CuInSiTe4 (I-4), Te-site S (S(Te)), 1 in 20
functional: HSE06
lattice constant a: 6.248 Å
lattice constant c: 11.24 Å
mean distance from the doped site to its 3 nearest neighbours: 2.356 Å
change in volume per atom: -1.581 %

RbMnI3 (P-1), neutral vacant I site (Va(I)) (2-fold site), 30-atom cell, from the pure elements
functional: HSE06
remark: doubtful: it includes the strain energy of another functional's geometry
defect formation energy: 3.00 eV

LaRhGa (P4/nmm)
functional: PET-MAD-S 1.6 (machine-learned potential)
remark: without LO-TO splitting
top optical phonon: 203 cm⁻¹

Ca2MgNi2 (P4/mbm), neutral vacant Mg site (Va(Mg)), 30-atom cell
functional: r2SCAN+rVV10
density of states within about 0.4 eV of the Fermi level: 0.621 states/eV per atom

ordered ZnTe0.25Se0.75 (R-3m)
functional: rVV10
mean electron mass: 0.16 electron masses

MnAl (manganese aluminum) (P4/mmm), (101) face, 12.8 Å film
functional: r2SCAN
net moment: 1.39 μB per atom

Ca2CdSb2 (100) surface (Cmc21), 9.2 Å film
functional: BEEF-vdW
electron affinity: 3.63 eV

ordered PuSb0.25P0.75 (Pm-3m)
functional: PBEsol
bulk modulus: 82 GPa